Calculated properties

a substrate-free ZrO2 film 5 cation layers thick, cut parallel to the (001) plane of the non-polar Pbcn crystal (indexed on a 5.0 × 5.6 × 5.2 Å cell, bare) was studied in HSE06 on r2SCAN+rVV10 geometries (remark: not checked against measurements; the Pbcn crystal isn't quite a minimum; the k-mesh can miss a band edge), where its bulk-referenced EA on the higher-vacuum-level side of the slab equals 2.72 eV and its E_vac − E_CBM(bulk) at the face with the lower vacuum level equals 1.49 eV.